{"formula": "Ca2Mn2P2N", "sg": "C2/m", "xc": "PBEsol", "shortest distance between two atoms [Å]": 1.751}
{"formula": "TiCoNi2Si2", "sg": "P21/m", "xc": "r2SCAN", "shortest distance between two atoms [Å]": 2.221}